When P substituting for Se in HgZnSSe (space group Pmm2) (1 in 8) is calculated with r²SCAN, the substitution energy is 1.66 eV.
We ran SevenNet-l3i5 (machine-learned potential) on an antimony atom occupying a silicon lattice site in ZnSiN$_{2}$ (space group P3m1, no. 156) (under +1.2% of biaxial strain in the (0001) plane (on the ordered crystal's own axes), 1 in 9) and found that its substitution energy is 3.06 eV.
When Sn substituting for Bi (site 1 of 3) in a sheet of Bi3SbSe3Te3 (1 in 6) is calculated with PBE (remark: doubtful: it includes the strain energy of another functional's geometry), the substitution energy is 0.24 eV.
When an antimony atom occupying an arsenic lattice site (site 2 of 3) in Al$_{5}$GaP$_{3}$As$_{3}$ (space group P1, no. 1) (1 in 6) is calculated with SevenNet-0 (machine-learned potential), the substitution energy is 0.81 eV.
We ran r²SCAN on Se substituting for S in LaCuOS (space group P4/nmm) (1 in 8) and found that its substitution energy is 0.21 eV.
When a tin atom occupying a bismuth lattice site in tetragonal BiOI (1 in 8) is calculated with LDA (remark: doubtful: it includes the strain energy of another functional's geometry), the substitution energy is 0.55 eV.
We ran r²SCAN on C substituting for N (site 2 of 4) in TiMo7N8 (space group P3m1) (1 in 16) and found that its substitution energy is 1.02 eV.
When In substituting for Mo in WMoS4 (space group P-6m2) (1 in 4) is calculated with PET-OMat-S+D3(BJ) (machine-learned potential), the substitution energy is 4.78 eV.
We ran r2SCAN+rVV10 on Sb substituting for S in PdSeS (space group P21/c) (1 in 8) and found that its substitution energy is 0.19 eV.
When a lithium atom occupying a mercury lattice site in HgCdTe$_{2}$ (space group R3m, no. 160) (1 in 7) is calculated with PBE (remark: doubtful), the substitution energy is -0.79 eV.
We ran PBEsol on a vanadium atom occupying a hafnium lattice site in TiZrHfN$_{3}$ (space group P3m1, no. 156) (1 in 4) (remark: doubtful) and found that its substitution energy is 1.73 eV.
When a mercury atom occupying a cadmium lattice site (site 2 of 2) in Cd$_{2}$MgS$_{3}$ (space group P6$_{3}$mc, no. 186) (1 in 12) is calculated with r²SCAN, the substitution energy is 1.24 eV.